DFT results

crystal, space group, functional, result
AuRu₂Sc₃, P4/mmm, r2SCAN+SOC, calculated electronic band gap 0.00 eV
Al₃InPAs₃, Pmm2, LDA, calculated lowest direct bandgap 1.168 eV